{"formula": "gas-phase cleavage of the parent ion SiFCl3⁺ into the fragment ion SiFCl2⁺ and atomic Cl", "xc": "ωB97M-V//ωB97X-D3(BJ)", "remark": "not checked against measurements", "energy change on dissociation at 0 K [eV]": 1.29}
{"formula": "InGaZnO4 (IGZO)", "sg": "P2/m", "case": "(Vac_In + N_O) complex, Ga and Zn ordered in rows, charge 0, spin 1, on the In site with 6 O at a mean 2.19 Å and the O site with 1 Ga and 3 In at a mean 2.15 Å, about C1 symmetry, nucleus: In with 5 O at 2.10 to 2.24 Å and 1 N at 2.36 Å, 2.36 Å from the atom with the most spin", "xc": "HSE06 hybrid DFT", "indium-115 quadrupole coupling constant eQV_zz/h [MHz]": 183, "asymmetry parameter η": 0.49, "net unpaired spin inside the atomic Voronoi polyhedron [electrons]": 0.040, "s contribution to the site's PAW-sphere spin magnetisation [electrons]": 0.012, "p contribution to the site's PAW-sphere spin magnetisation [electrons]": 0.019, "integrated d spin density inside the atomic PAW sphere [electrons]": 0.011}
{"formula": "amorphous In-Ga-Zn oxide (In:Ga:Zn = 1:1:2)", "case": "O atom (bonded to 1 Ga and 3 Zn at 1.83 to 2.27 Å), defect-free, quenched sample 4", "xc": "HSE06 on r2SCAN geometries", "remark": "such values missed their lab check; a learned potential made the glass", "¹⁷O quadrupole coupling constant (C_Q) [MHz]": -2.59}
{"formula": "amorphous oxide with a metal composition of In:Ga:Zn = 3:1:2", "case": "O atom (bonded to 3 In and 1 Zn at 2.00 to 2.24 Å), quenched sample no. 1, free of defects", "xc": "LAK on r2SCAN geometries", "remark": "such values missed their lab check; a learned potential made the glass", "¹⁷O quadrupole coupling constant (C_Q) [MHz]": 1.63}
{"formula": "atomic F adsorbed on GaAs(100)-(2×2), ending in As-S pairs", "case": "adsorbate surface density 0.78 × 10¹⁸ m⁻²", "xc": "r2SCAN+rVV10", "remark": "not checked against measurements; a bond of the surface opens", "adsorption energy (negative if bound) [eV]": -3.25, "adsorption energy E_ads, with ½ E(F2) as the adsorbate reference [eV]": -2.38}
{"formula": "amorphous SiO2 with 4.1 OH per nm²", "case": "reaction C4H10O3P* + H2O → BuPO3H2 + OH* at a full inhibitor layer of butylphosphonic acid (bound by BuPO3H2 + OH* → PC4H10O3* + H2O; 3.4 per nm²), 1.45 nm² cell, gas at 10 Pa", "xc": "transition-state theory on r2SCAN+rVV10", "remark": "this method missed its lab check on layers' densities and losses; one patch of a glass that a learned potential made; the slab has a lower form", "Ea,des of the gaseous product at 250 °C (Arrhenius) [eV]": 1.06, "log10(ν_des / s⁻¹) of the gaseous product at 250 °C": 19.7, "lg(k_des/s⁻¹) for gaseous product desorption, T = 250 °C": 9.5}
{"formula": "ZrO2 in the polar orthorhombic Pca2_1 structure with Al replacing 6.25% and Ga replacing 6.25% of the cations, charge-balanced by vacancies on 3.12% of the O sites", "case": "σ = 0, single SQS configuration, Zr28Al2Ga2O62", "xc": "HSE06 hybrid DFT", "remark": "not checked against measurements; the polar phase is strongly distorted", "tr(ε∞)/3": 4.48}
{"formula": "Al3Sc (scandium trialuminide)", "sg": "Pm-3m", "case": "shear displacement of 1/2[1-10] across the (111) slip plane, slip between atomic layers 2.34 Å apart, 2% in-plane biaxial tension", "xc": "RPBE on r2SCAN geometries", "remark": "not checked against measurements", "unstable stacking energy, atoms relaxed laterally as well as along the fault normal [mJ/m²]": 587}